{"compound": "Ru(0001), with a quarter layer of O in hcp hollows (2×2)", "system": "band of the W-F stretch of F bonded to W (one mode per cell) at the reacting site after the step WF6 → WF5* + F*, 1.0 nm² cell", "method": "GGA-PBEsol", "remark": "such values missed their lab check in r2SCAN+rVV10; the product may have lower forms", "harmonic wavenumber [cm-1]": 650}